Computed values

Compound & Symmetry & Case & Functional & Remark & Result \\
\hline
Si$_{0.5}$Ge$_{0.5}$(100) with OH bonded to each dimer's Si and H bonded to its Ge, alternating from side to side along the dimer row & - & band of the bend of GeH bonded to three Si (2 modes per cell) at the reacting site before the step O-H* + HfCl4 → O-HfCl3* + HCl, slab model with a cell area of 1.2 nm² & DFT-PBEsol & one random arrangement of the alloy & ω$_{harm}$ (intensity-weighted mean) 540 cm⁻¹ \\
In at the Cu(111)/C-terminated 3C-SiC($\bar{1}$$\bar{1}$$\bar{1}$) coincidence interface & - & most favorable segregation site, 1 solute per 0.72 nm², supercell with 13:9 surface cells, rotation angle 13.9°, in-plane strains in SiC of -1.4% and -1.4% & DFT-r2SCAN & an idealized interface, with no sites tried inside the SiC & nearest C neighbour distance from the In solute 2.15 Å; nearest Cu neighbour distance from the In solute 2.58 Å; Bader charge of the indium solute 0.61 e; Hirshfeld magnetic moment on the In solute atom 0.00 Bohr magnetons; Voronoi atomic volume of segregated In 12.7 Å3 \\
cation-codoped polar orthorhombic ZrO$_{2}$ containing Ba (3.12% of cation sites) and Mo (3.12% of cation sites) & - & fully relaxed Zr$_{30}$BaMoO$_{64}$ supercell, one special quasi-random structure & DFT (LDA) & not checked against measurements & calculated band gap (counting any defect levels) 1.64 eV \\
wurtzite GaN & - & Ge-N pair ($\mathrm{Ge_{Ga}}$–$\mathrm{N_{i}}$), most stable configuration of each charge state & DFT-r2SCAN & not checked against measurements & (1+/0) charge transition level above the VBM 1.27 eV; pressure coefficient of the (+1/0) transition level relative to the valence band maximum -3 meV/GPa; d[E$_{C}$ − ε(+1/0)]/dP 39 meV/GPa \\
ordered In$_{0.5}$Al$_{0.5}$P & P$\bar{4}$m2 & Pt substituting for In ($\mathrm{Pt_{In}}$) & r²SCAN with HSE06 band edges & - & zero-phonon line for electron capture in charge state 0 1.14 eV; lattice relaxation energy for electron capture by the 0 charge state 0.20 eV; average vibrational quantum for electron capture by a centre of charge 0 36 meV; lower limit on the Huang–Rhys factor for electron capture by a center of charge 0 5.5; classical electron capture barrier for charge state 0 1.13 eV; PL band width W(300 K) for electron capture by the 0 state 0.26 eV \\
H atom adsorbed on Ru(10$\bar{1}$5) at a H precoverage of 8.9 nm⁻² & - & periodic surface cell of 1.69 square nanometres & RPBE//rev-vdW-DF2 & the same calculation in rev-vdW-DF2 missed its lab check on clean surfaces & reaction energy of formation from gaseous H$_{2}$ -0.32 eV \\
a shorted capacitor of polar (Pca21) HfO2 (111) between Ru(0001) electrodes & - & 6 cation planes thick, hcp Ru strained to fit the film, abrupt single-domain model, polarization counted from cubic fluorite, with 1/2 O added and 1/2 H added for each outermost cation at its top interface & RPBE on r²SCAN+rVV10 geometries & not checked against measurements; such voltages were far off in lab checks, mostly with the wrong sign & built-in voltage V$_{bi}$ (top minus bottom electron barrier, D = 0) 0.20 V \\
otherwise clean Si(001)-2×1 & - & reaction AlCl2* → AlCl* + Cl* (decomposition of an adsorbed fragment; the group's Cl moves to a surface Si atom that is three or more bonds from its site) at neighbouring atoms of two dimers in one row (Si-AlCl2 and Si-Cl), 2.36 nm² cell & transition-state theory on HSE06-D3(BJ)//r²SCAN+rVV10 & r2SCAN+rVV10 missed its lab check on barriers; a higher saddle may lie on the way; the surface rearranged as it relaxed & barrier-crossing rate constant at 400 °C expressed as log10(k/s⁻¹) 10.7; barrier-crossing rate constant at 600 °C expressed as log10(k/s⁻¹) 11.0; barrier-crossing rate constant at 800 °C expressed as log10(k/s⁻¹) 11.2; barrier-crossing rate constant at 1000 °C expressed as log10(k/s⁻¹) 11.3 \\
gaseous InFI2 & - & name: fluorodiiodoindium & binary-encounter-Bethe (BEB) theory on G0W0 levels//ωB97X-D3(BJ) & not checked against measurements & total electron-impact ionization cross section Q$_{ion}$(12 eV) 1.11 Å²; total electron-impact ionization cross section Q$_{ion}$(15 eV) 3.62 Å²; total electron-impact ionization cross section Q$_{ion}$(20 eV) 7.19 Å²; total electron-impact ionization cross section Q$_{ion}$(30 eV) 11.5 Å²; total electron-impact ionization cross section Q$_{ion}$(50 eV) 14.6 Å²; total electron-impact ionization cross section Q$_{ion}$(70 eV) 15.0 Å² \\
decomposition of surface-bound MoO$_{2}$I$_{2}$ to surface-bound MoO$_{2}$I and I on Mo(321) with 5.4 coadsorbed Al atoms per nm² & - & periodic surface cell of 1.11 square nanometres & r²SCAN+rVV10//rev-vdW-DF2 & the same calculation in rev-vdW-DF2 missed its lab check on clean surfaces' barriers; it may split as it lands & forward activation barrier from the adsorbed reactant 0.25 eV \\
the gas-phase dissociative ionization e⁻ + Mg(EtCp)(OH) → Mg(OH) + EtCp⁺ + 2 e⁻ & - & - & r²SCAN-D4//ωB97X-D3(BJ) & not checked against measurements; a ground state's spin is unsure & minimum energy thermochemically required for the reaction at 0 K 11.02 eV \\
Os & P6$_{3}$/mmc & Ti on a lattice site ($\mathrm{Ti_{Os}}$) & DFT-r2SCAN & not checked against measurements & E$_{sol}$(Ti) vs. bulk Ti -1.18 eV \\